Computed values

Crystal & Space group & Method & dE_g/dP [meV/GPa] & Theoretical band-gap deformation potential dE_g/d ln V [eV] & Modulus of hydrostatic compression [GPa] \\
\hline
triclinic CuO₆Y₃ & P1̄ & DFT (r2SCAN) & 17.3 & -2.54 & 147 \\